Calculated properties

At the r2SCAN+SOC level, a neutral Sb vacancy in La2Pt2SbP [P3m1] (24-atom cell) shows a density of states within about 0.4 eV of the Fermi level of 0.448 states/eV per atom.
According to mBEEF, monoclinic Cu2SnTe3 [Cm, no. 8] has a density of states within about 0.4 eV of the Fermi level of 0.180 states/eV per atom.
At the r2SCAN level, Ag substituting for Ni in ScNi2Zn10 [P-1] (1 in 4) shows a density of states within about 0.4 eV of the Fermi level of 0.403 states/eV per atom.
At the OFR2 level, TiNiCo6 [Fm-3m] (remark: doubtful) shows a density of states within about 0.4 eV of the Fermi level of 1.075 states/eV per atom, a spin polarisation near the Fermi level of -56.17 %, a largest spin moment on one atom of 1.420 μB and an energy of mixing from TiCo3 and NiCo3 in the Pm-3m structure of 63.50 meV/atom.
At the SOGGA level, a cadmium atom occupying a gallium lattice site (next to 12 Fe and 2 Ga) in orthorhombic Fe13Ga3 [Amm2, no. 38] (on 1 of 6 sublattice sites) shows a density of states within about 0.4 eV of the Fermi level of 0.813 states/eV per atom, a spin polarisation near the Fermi level of -28.97 %, a net spin moment of the cell of 61.56 μB and a largest spin moment on one atom of 2.515 μB.
According to PBEsol, a calcium atom occupying a titanium lattice site in trigonal titanium disilicide [P3212, no. 153] (on 1 of 9 sublattice sites) has a density of states within about 0.4 eV of the Fermi level of 0.493 states/eV per atom.
According to HSE12s, a tungsten atom occupying a niobium lattice site in orthorhombic NbPd2 [Immm, no. 71] (11.1% W doping) has a density of states within about 0.4 eV of the Fermi level of 0.493 states/eV per atom.
According to r2SCAN, an iron atom occupying a copper lattice site in orthorhombic SrCuO2 (on 1 of 8 sublattice sites) has a density of states within about 0.4 eV of the Fermi level of 0.142 states/eV per atom, a spin polarisation near the Fermi level of 18.25 %, a net spin moment of the cell of 2.934 μB and a largest spin moment on one atom of 2.770 μB.
At the HSE06 level, a titanium atom occupying a tantalum lattice site in orthorhombic TaPt2Ni [Pmmn, no. 59] (on 1 of 8 sublattice sites) shows a density of states within about 0.4 eV of the Fermi level of 0.372 states/eV per atom.
According to optB88-vdW, neutral antisite yttrium on the magnesium sublattice in cubic MgYCu4 [F-43m, no. 216] (supercell of 24 atoms) has a density of states within about 0.4 eV of the Fermi level of 0.550 states/eV per atom.
At the r2SCAN level, a lutetium atom occupying a scandium lattice site in rhombohedral BaSc2Ni9 [R-3m, no. 166] (25% Lu doping) shows a density of states within about 0.4 eV of the Fermi level of 0.875 states/eV per atom, a spin polarisation near the Fermi level of -38.96 % and a largest spin moment on one atom of 0.380 μB.
According to optB88-vdW, MgCrAlO4 spinel [Imma, no. 74] has a density of states within about 0.4 eV of the Fermi level of 0.286 states/eV per atom, a spin polarisation near the Fermi level of 100 % and a largest spin moment on one atom of 2.732 μB.
According to HSE06, an indium atom occupying an aluminum lattice site (next to 6 Al and 8 Fe) in tetragonal Fe2NiAl3 [P4/mmm, no. 123] (on 1 of 12 sublattice sites) (remark: doubtful: it relaxed to a cell whose proportions differ from the given one's by over 8%) has a density of states within about 0.4 eV of the Fermi level of 0.220 states/eV per atom, a spin polarisation near the Fermi level of -8.60 %, a net spin moment of the cell of 20.09 μB and a largest spin moment on one atom of 2.717 μB.
According to r2SCAN, a neutral W vacancy (next to 4 Ta and 4 W) in Ta2Nb2W7Mo [P3m1] (36-atom cell) has a density of states within about 0.4 eV of the Fermi level of 0.558 states/eV per atom.
At the v2-sregTM level, Ca3AuAl3Ge2 [P31m] shows a density of states within about 0.4 eV of the Fermi level of 0.209 states/eV per atom.
At the PBEsol level, a platinum atom occupying a nickel lattice site (site 2 of 2) in monoclinic RuNi4Si10 [C2/m, no. 12] (on 1 of 12 sublattice sites) shows a density of states within about 0.4 eV of the Fermi level of 0.262 states/eV per atom.
According to r2SCAN+SOC, a silver substitutional in hcp ruthenium metal (6.25% Ag doping) has a density of states within about 0.4 eV of the Fermi level of 0.905 states/eV per atom.
According to N12, WPd12Sn3 [P4/mmm] has a density of states within about 0.4 eV of the Fermi level of 0.533 states/eV per atom.
According to BEEF-vdW, an antimony atom occupying a palladium lattice site (9-fold site) in orthorhombic Pd3S [Cmcm, no. 63] (on 1 of 24 sublattice sites) has a density of states within about 0.4 eV of the Fermi level of 0.556 states/eV per atom.
At the r2SCAN+SOC level, a lead atom occupying a bismuth lattice site in triclinic La6Bi2AsTe3 [P-1, no. 2] (on 1 of 6 sublattice sites) shows a density of states within about 0.4 eV of the Fermi level of 0.435 states/eV per atom.
According to HSE06, trigonal NiCuAl4 [P-3m1, no. 164] has a density of states within about 0.4 eV of the Fermi level of 0.271 states/eV per atom.
At the PBEsol level, a germanium atom occupying a bismuth lattice site (site 1 of 2) in orthorhombic Ba2Bi2O7 [Imma, no. 74] (on 1 of 8 sublattice sites) shows a density of states within about 0.4 eV of the Fermi level of 0.322 states/eV per atom.
At the HSE06 level, magnetite (ferroferric oxide) [Fd-3m, no. 227] shows a density of states within about 0.4 eV of the Fermi level of 0.192 states/eV per atom, a spin polarisation near the Fermi level of -100 % and a largest spin moment on one atom of 4.012 μB. As measured, it has an ordered moment of 4 μB (powder, for Fe, 298 K, A (tetrahedral) site, room temperature uncertain).
According to PBEsol, trigonal YbNiAl [P31m, no. 157] (remark: doubtful) has a density of states within about 0.4 eV of the Fermi level of 0.568 states/eV per atom.